{"compound": "rosiaite-type calcium metaantimonate", "system": "biaxially strained by -4.5% in the (0001) plane", "method": "PBEsol", "effective mass of electrons [m₀]": 0.42}
{"compound": "Cs4 S1 Te1", "space_group": "R3̄m", "method": "TASK", "effective mass of electrons [m₀]": 0.40}
{"compound": "S4 Si1 Sn1", "space_group": "I4̄", "method": "mTASK", "effective mass of electrons [m₀]": 1.24}
{"compound": "Ba1 O6 Pd1 Sr1 Zr1", "space_group": "F4̄3m", "method": "r2SCAN", "remark": "doubtful", "effective mass of electrons [m₀]": 0.38}
{"compound": "Pb2 Se3 Sr1", "space_group": "P3̄m1", "method": "SCAN+rVV10", "effective mass of electrons [m₀]": 0.20}
{"compound": "S1 Sr3 Te2", "space_group": "P3̄m1", "method": "mTASK", "effective mass of electrons [m₀]": 0.38}
{"compound": "Au1 Cs5 O2 Te1", "space_group": "P4/mmm", "method": "LDA", "remark": "doubtful", "effective mass of electrons [m₀]": 0.92}
{"compound": "F1 Ge1 La1 N2", "space_group": "Cmcm", "method": "HSE06", "effective mass of electrons [m₀]": 0.62}
{"compound": "Na3IF2", "space_group": "P-3m1", "method": "LDA", "effective mass of electrons [m₀]": 0.42}
{"compound": "Cd1 Mg2 O5 Zn2", "space_group": "I4̄m2", "method": "HISS", "effective mass of electrons [m₀]": 0.35}
{"compound": "Ag2 Cd1 S3 Se1 Sn1", "space_group": "Cm", "method": "r2SCAN", "effective mass of electrons [m₀]": 0.11}
{"compound": "Rb2Ag2ThS4", "space_group": "C2/m", "method": "mTASK", "effective mass of electrons [m₀]": 1.05}
{"compound": "Br1 Cl2 Cs1 Sn1", "space_group": "Cm", "method": "HSE06", "effective mass of electrons [m₀]": 0.37}
{"compound": "Hg1 Mg1 Se4 Zn2", "space_group": "P3m1", "method": "HSE03", "effective mass of electrons [m₀]": 0.11}
{"compound": "Al2 B2 P3 Sb1", "space_group": "R3m", "method": "mTASK", "effective mass of electrons [m₀]": 0.34}
{"compound": "Ba4 Cu1 Fe1 O6", "space_group": "C2/m", "method": "r2SCAN", "remark": "doubtful: two programs disagree under PBEsol", "effective mass of electrons [m₀]": 4.63}
{"compound": "Ga1 Lu1 S1 Se2 Te1 Zn1", "space_group": "P1", "method": "PBEsol", "effective mass of electrons [m₀]": 0.48}
{"compound": "Al5P2As3", "space_group": "R3m", "method": "PBEsol", "effective mass of electrons [m₀]": 0.31}
{"compound": "Cl6 Mg1 Sb1 Tl1", "space_group": "P312", "method": "rMS-RPBEl", "remark": "doubtful", "effective mass of electrons [m₀]": 1.13}
{"compound": "Be1 Cd1 Hg2 S4", "space_group": "Cm", "method": "PBEsol", "effective mass of electrons [m₀]": 0.11}
{"compound": "Pb1 S3 Te1 Zn3", "space_group": "P3m1", "method": "HSE06", "effective mass of electrons [m₀]": 0.81}
{"compound": "SrLa2S2H4", "space_group": "I4/mmm", "method": "r2SCAN", "remark": "doubtful: two programs disagree under PBEsol", "effective mass of electrons [m₀]": 1.06}
{"compound": "As3 Ga1 In4 P2", "space_group": "Imm2", "method": "r2SCAN", "effective mass of electrons [m₀]": 0.04}
{"compound": "Ba2 Pb1 Se3 Sr1 Te1", "space_group": "Pm", "method": "r2SCAN", "effective mass of electrons [m₀]": 0.43}
{"compound": "Al1 Ga2 In1 Sb4", "space_group": "I4̄", "method": "PBEsol+D3(BJ)", "remark": "doubtful: the gap is so narrow that the bands may be inverted", "effective mass of electrons [m₀]": 0.02}
{"compound": "Be2ZnCdS4", "space_group": "Pm", "method": "r2SCAN", "effective mass of electrons [m₀]": 0.35}
{"compound": "MgLi2SiSSe3", "space_group": "Cm", "method": "LDA", "effective mass of electrons [m₀]": 0.25}
{"compound": "Hf1 S3 Se3 Sn2", "space_group": "P3m1", "method": "rSCAN", "effective mass of electrons [m₀]": 0.45}
{"compound": "Ca2 Mg1 S2 Te1", "space_group": "C2/c", "method": "r2SCAN+D3(BJ)-ATM", "effective mass of electrons [m₀]": 0.44}
{"compound": "Cd1 Mg1 P4 Sn2", "space_group": "I4̄", "method": "r2SCAN+SOC", "effective mass of electrons [m₀]": 0.12}
{"compound": "Ba1 Bi2 O6", "space_group": "P3̄1m", "method": "TASK", "effective mass of electrons [m₀]": 0.61}
{"compound": "Ga2IBr", "space_group": "C2/m", "method": "HSE06+D3(BJ)", "effective mass of electrons [m₀]": 0.45}